PET-MAD-S 1.6+D3(BJ) (machine-learned potential) predicts that ZrSn3S4Se4 (space group No. 156) has an elastic constant C44 of 11.35 GPa.